Computed values

Within r2SCAN, an O atom (bonded to 2 In and 2 Zn; 3.32 Å from the defect) at interstitial H (charge -1; as a hydroxyl; nearest metals Ga at 2.5 Å, Ga at 2.5 Å, Ga at 2.8 Å, Ga at 2.9 Å and In at 3.0 Å) in amorphous InGaZnO4 (a-InGaZnO4) (remark: not checked against measurements; a learned potential made the glass; metals trap two of the electrons, and in HSE06 such forms are almost never as stable as charge +1; includes a lasting rearrangement of the glass; without the cell's charged background, about 0.2 eV higher per unit of positive charge; with the core hole its sign may differ) is found to have an O 1s BE shift (initial state only) vs. mean O BE of the defect-free film of -0.03 eV and an initial-state O 1s core-level binding energy shift relative to the same atom in the defect-free structure of -0.33 eV.
An O atom (bonded to 4 In; 3.85 Å from the defect) at interstitial H (charge -1; as a hydroxyl; nearest metals In at 2.4 Å, Zn at 2.6 Å, In at 2.8 Å, In at 2.8 Å and In at 3.1 Å) in amorphous phase of In-Ga-Zn-O with 4:1:1 cation stoichiometry was studied in r2SCAN (remark: not checked against measurements; a learned potential made the glass; metals trap two of the electrons, and in HSE06 such forms are almost never as stable as charge +1; includes a lasting rearrangement of the glass; without the cell's charged background, about 0.2 eV higher per unit of positive charge; with the core hole its sign may differ), where its O 1s BE shift (initial state only) vs. mean O BE of the defect-free film equals 0.11 eV and its initial-state O 1s core-level binding energy shift relative to the same atom in the defect-free structure equals 0.03 eV.
Within r2SCAN, an O atom (bonded to 2 In and 1 Ga; 3.27 Å from the defect) at interstitial H (charge -1; as a hydroxyl; nearest metals Ga at 2.4 Å, Zn at 2.5 Å, In at 2.6 Å, Zn at 2.7 Å and Ga at 3.1 Å) in amorphous phase of In-Ga-Zn-O with 2:1:1 cation stoichiometry (remark: not checked against measurements; a learned potential made the glass; metals trap two of the electrons, and in HSE06 such forms are almost never as stable as charge +1; includes a lasting rearrangement of the glass; without the cell's charged background, about 0.2 eV higher per unit of positive charge; with the core hole its sign may differ) is found to have an O 1s BE shift (initial state only) vs. mean O BE of the defect-free film of -0.18 eV and an initial-state O 1s core-level binding energy shift relative to the same atom in the defect-free structure of 0.01 eV.
Within r2SCAN, an O atom (bonded to 2 In and 1 Ga; to 2 In and 2 Ga without the defect; 2.58 Å from the defect) at an O vacancy holding one H (charge -1; as H on metal; the missing O was bonded to 1 In, 1 Ga and 2 Zn; nearest metals Ga at 1.5 Å, In at 1.9 Å, Zn at 2.2 Å, In at 3.0 Å and In at 3.6 Å) in amorphous phase of In-Ga-Zn-O with 2:1:2 cation stoichiometry (remark: not checked against measurements; a learned potential made the glass; metals trap two of the electrons, and in HSE06 such forms are almost never as stable as charge +1; without the cell's charged background, about 0.2 eV higher per unit of positive charge; with the core hole its sign may differ) is found to have an O 1s BE shift (initial state only) vs. mean O BE of the defect-free film of -0.42 eV and an initial-state O 1s core-level binding energy shift relative to the same atom in the defect-free structure of -0.33 eV.
Within r2SCAN, an O atom (bonded to 4 In; to 3 In without the defect; 3.38 Å from the defect) at an O vacancy holding one H (charge -1; as H on metal; the missing O was bonded to 3 In; nearest metals In at 1.8 Å, In at 1.9 Å, In at 2.2 Å, In at 3.5 Å and In at 3.5 Å) in amorphous In2O3 (a-In2O3) (remark: not checked against measurements; a learned potential made the glass; it may ionize in a larger cell; metals trap two of the electrons, and in HSE06 such forms are almost never as stable as charge +1; without the cell's charged background, about 0.2 eV higher per unit of positive charge; with the core hole its sign may differ) is found to have an O 1s BE shift (initial state only) vs. mean O BE of the defect-free film of -0.27 eV and an initial-state O 1s core-level binding energy shift relative to the same atom in the defect-free structure of -0.02 eV.
Within r2SCAN, an O atom (bonded to 2 Ga and 2 Zn; to 2 Ga and 1 Zn without the defect; 2.59 Å from the defect) at an O vacancy holding one H (charge +1; as H on metal; the missing O was bonded to 2 Ga and 1 Zn; nearest metals Zn at 1.9 Å, Ga at 2.1 Å, Ga at 2.2 Å, Ga at 3.2 Å and Zn at 3.2 Å) in non-crystalline Ga-Zn oxide of metal composition Ga:Zn = 1:1 (remark: not checked against measurements; a learned potential made the glass; without the cell's charged background, about 0.2 eV higher per unit of positive charge; with the core hole its sign may differ) is found to have an O 1s BE shift (initial state only) vs. mean O BE of the defect-free film of 0.63 eV and an initial-state O 1s core-level binding energy shift relative to the same atom in the defect-free structure of 0.08 eV.
An O atom (bonded to 1 In, 1 Ga and 2 Zn; 3.32 Å from the defect) at an O vacancy (charge +2; the missing O was bonded to 1 In, 1 Ga and 1 Zn; nearest metals Zn at 2.0 Å, Ga at 2.5 Å, In at 2.5 Å, Zn at 3.2 Å and Ga at 3.6 Å) in amorphous In-Ga-Zn oxide (In:Ga:Zn = 4:2:3) was studied in r2SCAN (remark: not checked against measurements; a learned potential made the glass; without the cell's charged background, about 0.2 eV higher per unit of positive charge; with the core hole its sign may differ), where its O 1s BE shift (initial state only) vs. mean O BE of the defect-free film equals 0.63 eV and its initial-state O 1s core-level binding energy shift relative to the same atom in the defect-free structure equals 0.17 eV.
An O atom (bonded to 2 In and 2 Zn; 3.65 Å from the defect) at an O vacancy (charge +2; the missing O was bonded to 1 In, 1 Ga and 1 Zn; nearest metals Zn at 2.1 Å, Ga at 2.7 Å, In at 2.9 Å, Zn at 3.4 Å and Ga at 3.5 Å) in amorphous In-Ga-Zn oxide (In:Ga:Zn = 1:2:1) was studied in r2SCAN (remark: not checked against measurements; a learned potential made the glass; includes a lasting rearrangement of the glass; without the cell's charged background, about 0.2 eV higher per unit of positive charge; with the core hole its sign may differ), where its O 1s BE shift (initial state only) vs. mean O BE of the defect-free film equals 0.06 eV and its initial-state O 1s core-level binding energy shift relative to the same atom in the defect-free structure equals 0.00 eV.
An O atom (bonded to 3 In; 3.03 Å from the defect) at an O vacancy (charge +2; the missing O was bonded to 3 In and 1 Zn; nearest metals Zn at 2.1 Å, In at 2.2 Å, In at 2.3 Å, In at 2.3 Å and Ga at 3.4 Å) in amorphous In-Ga-Zn oxide (In:Ga:Zn = 10:1:1) was studied in r2SCAN (remark: not checked against measurements; a learned potential made the glass; without the cell's charged background, about 0.2 eV higher per unit of positive charge; with the core hole its sign may differ), where its O 1s BE shift (initial state only) vs. mean O BE of the defect-free film equals 0.13 eV and its initial-state O 1s core-level binding energy shift relative to the same atom in the defect-free structure equals 0.03 eV.
An O atom (bonded to 1 In and 2 Zn; 2.55 Å from the defect) at interstitial H (charge -1; as H on metal; nearest metals Zn at 1.6 Å, Zn at 1.6 Å, In at 2.7 Å, Zn at 3.1 Å and Zn at 3.2 Å) in amorphous phase of In-Ga-Zn-O with 1:3:6 cation stoichiometry was studied in r2SCAN (remark: not checked against measurements; a learned potential made the glass; usually not the lowest form at this charge; includes a lasting rearrangement of the glass; without the cell's charged background, about 0.2 eV higher per unit of positive charge; with the core hole its sign may differ), where its O 1s BE shift (initial state only) vs. mean O BE of the defect-free film equals -0.33 eV and its initial-state O 1s core-level binding energy shift relative to the same atom in the defect-free structure equals -0.06 eV.